Simulation summary

formula & space group & theory & result \\
\hline
Ga₂MgRu₂ & P4/mbm & r²SCAN & imaginary part of the interband dielectric function at 3 eV 7.4; imaginary part of the interband dielectric function at 5 eV 6.6 \\
C₄MoTi₃ & R3̄m & r²SCAN & imaginary part of the interband dielectric function at 0.5 eV 23; imaginary part of the interband dielectric function at 0.75 eV 66; imaginary part of the interband dielectric function at 1 eV 41; imaginary part of the interband dielectric function at 1.25 eV 20; imaginary part of the interband dielectric function at 1.5 eV 16; imaginary part of the interband dielectric function at 2 eV 14 \\